Formula	Space group	System	Functional	Result
C₈H₄As₂	No. 14	-	r2SCAN+D3(BJ)	theoretical bandgap 0.00 eV
ScAgSe2	C2/m	-	DFT-HSE06	d_min(Ag–any atom) 2.588 Å
MnCd2Bi3S6	C2/m	on the lattice of MnCo2Bi3S6	DFT-HSE06	theoretical bandgap 0.00 eV
Li₈ZrSnO₈	No. 38	-	evGW@r2SCAN	theoretical lowest direct band-gap energy E_dir 6.645 eV